compound & space group & case & functional & calculated energy band gap [eV] & expt. \\
\hline
Th4BC3 & Pm-3m & - & r2SCAN meta-GGA & 0.0 & - \\
KBePO4 & Pna21 & - & an optimally tuned hybrid & 9.4 & - \\
GdScBe2Si2 & P-3m1 & - & r2SCAN meta-GGA & 0.0 & - \\
CaNiF5 & C2/m & - & r²SCAN+U & 1.1 & - \\
LiCo2O4 & C2/c & - & r²SCAN+U+rVV10 & 1.5 & - \\
HgCl2 & Pnma & - & HSE06 hybrid DFT & 4.2 & band gap 4.4 eV \\
Rb2Zn2W3O12 & R3 & - & HSE06 hybrid DFT & 5.8 & - \\
Cs2HBr & R-3m & - & DD-RSH-CAM with spin-orbit coupling & 5.8 & - \\
Cu3TaTe4 & P-43m & start: r²SCAN & GW (G₀W₀@r²SCAN) & 1.8 & - \\
Cs2Pb2O3 & I213 & - & r2SCAN meta-GGA & 2.1 & - \\
S18Cl2 & C2 & - & r²SCAN+D4 & 2.3 & - \\
Ag3F8 & P21/c & - & r²SCANh & 2.0 & - \\
CsNaTl2Be2F8 & P-3m1 & - & HSE06 hybrid DFT & 6.5 & - \\
technetium tetrachloride (TcCl4) & P2/c & - & r²SCAN+rVV10 & 1.5 & - \\
Rb3AuS2 & R-3c & - & HSE06 hybrid DFT & 3.3 & - \\
Li2AlRhO4 & C2/m & - & HSE06 hybrid DFT & 3.7 & - \\